ωB97X-D3(BJ) gives gaseous ZnMe(OCH2CF3)⁻ (doublet, anion of: methyl(2,2,2-trifluoroethoxo)zinc) a zinc–carbon distance (centre to ligand) of 2.026 Å, a distance between Zn and O of 1.933 Å and a C–Zn–O angle of 120 °.

ωB97X-D3(BJ) gives gaseous ZnEt⁻ (singlet, anion of: ethylzinc) a zinc–carbon distance (centre to ligand) of 2.156 Å.

PBE0-D3(BJ) predicts that gaseous ZnMe(OtBu) has a Zn-C bond distance, center to ligand of 1.905 Å, a Zn-O bond distance, center to ligand of 1.769 Å, an IAO atomic charge at the Zn center of 1.27 e and a net Bader charge on the Zn center of 0.99 e.

PBE0-D3(BJ) gives gaseous [ZnMe(OtBu)]2 a Zn-C bond distance, center to ligand of 1.934 Å, a shortest center-to-ligand Zn-O distance of 1.941 Å, a d<sub>max</sub>(Zn-O), center to ligand of 1.948 Å, an IAO atomic charge at the Zn center of 1.33 e, a net Bader charge on the Zn center of 1.06 e and a spacing between the two central atoms of 2.970 Å.

ωB97X-D3(BJ) gives gaseous ZnMe(OMe) (name: methoxo(methyl)zinc) a zinc–carbon distance (centre to ligand) of 1.922 Å, a distance between Zn and O of 1.777 Å and a C–Zn–O angle of 176 °.

ωB97X-D3(BJ) predicts that gaseous ZnMe2(NHMe2) (name: (dimethylamine)dimethylzinc) has a zinc–carbon distance (centre to ligand) of 1.972 Å, a distance between Zn and N of 2.292 Å, a C-Zn-C bond angle of 160 °, a smallest ∠(C–Zn–N) of 99 ° and a θ<sub>max</sub>(C–Zn–N) of 101 °.

ωB97X-D3(BJ) gives the complex of ZnH(CH<sub>3</sub>) with BH<sub>2</sub>CH<sub>3</sub> formed when Zn(CH<sub>3</sub>)<sub>2</sub> and BH<sub>3</sub> exchange ligands in the gas phase (in the singlet electronic state) a r(Zn–C) of the scissile bond of 3.38 Å, a Mayer bond order of the Zn–C bond broken in the reaction of 0.00, a r(B–H) of the scissile bond of 1.30 Å, a Mayer bond order of the B–H bond broken in the reaction of 0.57, a separation of the zinc and hydrogen atoms between which the reaction forms a bond of 1.76 Å and a Mayer bond order of the new Zn–H bond made by the reaction of 0.40.

ωB97X-D3(BJ) predicts that gaseous ZnMe(NCO)⁻ (doublet, anion of: (isocyanato)(methyl)zinc) has a zinc–carbon distance (centre to ligand) of 2.031 Å, a distance between Zn and N of 1.989 Å and a C–Zn–N angle of 118 °.

ωB97X-D3(BJ) predicts that gaseous ZnMe(NHtBu)⁻ (doublet, anion of: (tert-butylamido)(methyl)zinc) (remark: the ion is at best metastable) has a zinc–carbon distance (centre to ligand) of 2.014 Å, a distance between Zn and N of 1.915 Å and a C–Zn–N angle of 135 °.

ωB97X-D3(BJ) predicts that gaseous ZnEt(NMe2)⁻ (doublet, anion of: (dimethylamido)(ethyl)zinc) (remark: the ion is at best metastable) has a zinc–carbon distance (centre to ligand) of 2.043 Å, a distance between Zn and N of 1.927 Å and a C–Zn–N angle of 121 °.

ωB97X-D3(BJ) gives gaseous ZnEt(OH)⁻ (doublet, anion of: ethyl(hydroxo)zinc) (remark: the ion is at best metastable) a zinc–carbon distance (centre to ligand) of 2.018 Å, a distance between Zn and O of 1.879 Å and a C–Zn–O angle of 132 °.

ωB97X-D3(BJ) gives gaseous ZnMe(SiCl3)⁻ (doublet, anion of: methyl(trichlorosilyl)zinc) a distance between Zn and C of 2.021 Å, a distance between Zn and Si of 2.467 Å and a C–Zn–Si angle of 125 °.